VASP (PBEsol, Makov-Payne) run on three-coordinate oxygen vacancy neighboring niobium in HfO2 at a relative chemical potential Δμ(O) of −3 eV finished: first-electron relaxation energy = 0.990 eV, E_opt of the first trapped electron = 2.93 eV, effective correlation energy U = 0.297 eV, binding energy E_bind = -0.505 eV